Task: estimate the r²SCAN result for an O atom (bonded to 2 In, 1 Ga and 1 Zn; 3.65 Å from the defect) at an O vacancy (charge +2; the missing O was bonded to 3 In and 1 Ga; nearest metals Ga at 2.1 Å, In at 2.3 Å, In at 2.4 Å, In at 2.5 Å and Zn at 3.1 Å) in amorphous InGaZnO$_{4}$ (a-InGaZnO$_{4}$) (remark: such values missed their lab check; a learned potential made the glass; includes a lasting rearrangement of the glass).
Answer: quadrupole coupling C_Q of ¹⁷O -3.32 MHz and field-gradient asymmetry η 0.21